DFT results

AlSr [#63] by r2SCAN => DOS near E_F (about ±0.4 eV) 0.704 states/eV per atom
ordered SnS0.5Te0.5 [#26] by PBEsol => atomic volume 27.9 Å^3/atom
Cu3S2Sc3Se4 [#8] by PBEsol (remark: doubtful) => low-frequency dielectric constant 22.4
Co7Rh [#225], Mn dopant on a Rh site, 1 in 4 by PBEsol (remark: doubtful: two programs disagree under PBEsol) => total spin magnetic moment of the cell 48.76 μ_B, max. atomic spin moment m_s 2.076 μ_B